Calculated properties

We ran r²SCAN on a (110)-oriented La$_{8}$Ag$_{2}$Al surface [No. 12] (4.9 Å film) and found that its surface energy γ is 0.80 J m-2.

When MgAgZn$_{2}$ [No. 119] is calculated with PET-OMat-S (machine-learned potential), the mean atomic volume is 16.7 Å^3/atom.